DFT results

MnSbO4 (P2/c, monoclinic)
functional: r2SCAN meta-GGA
magnetic moment: 0.67 Bohr magnetons per atom

NbWMo, (110) film, about 8 Å thick ({10-10} on the underlying hexagonal axes), with Al for the outermost W
functional: DFT (PBEsol)
E_vac − EF: 3.99 eV